compound  symmetry  theory  bulk modulus [GPa]
lithium rubidium molybdate  Cc  r²SCAN+rVV10  26